When Co6 Fe3 Pr2 Si9 (Cmmm, #65) is calculated with r2SCAN (remark: 4f moments left out; the magnetic order is undecided), the net magnetic moment μ is 0.43 μ_B/atom.

When B1 Gd1 Pd7 (F-43m, #216) is calculated with r2SCAN (remark: the magnetic order is undecided), the net magnetic moment μ is 0.79 μ_B/atom.

When Sr6Lu17AuO32 (Pm) is calculated with HSE06, the net magnetic moment μ is 0.00 μ_B/atom.

We ran r²SCAN+U on MnV2O7 (C2/m) and found that its net magnetic moment μ is 0.00 μ_B/atom.

We ran rev-vdW-DF2 on PtO (P42/mmc) and found that its net magnetic moment μ is 0.00 μ_B/atom.

We ran PBE on CuInP2S6 (copper indium thiophosphate) (Cc, #9) and found that its net magnetic moment μ is 0.00 μ_B/atom.

We ran r2SCAN on Ni1 P2 Zr1 (P4/nmm, #129) and found that its net magnetic moment μ is 0.00 μ_B/atom.

We ran HSE06 on K2NiF4 (potassium tetrafluoronickelate) (I4/mmm, #139) and found that its net magnetic moment μ is 0.00 μ_B/atom.